Computed values

With rev-vdW-DF2, we obtain for SnGeO2 (space group Cm) a lattice parameter along the a axis of 4.949 Å, a lattice constant b of 4.592 Å, a c of 11.67 Å, a calculated density of 5.598 g cm⁻³, an average nearest-neighbour interatomic distance of 2.054 Å and an angle β between the conventional lattice vectors a and c of 91.50 deg.